Computed values

Crystal; Space group; Method; Remark; Electron effective mass [m_0]
orthorhombic Li6TePo2; Immm, No. 71; TASK; doubtful; 0.35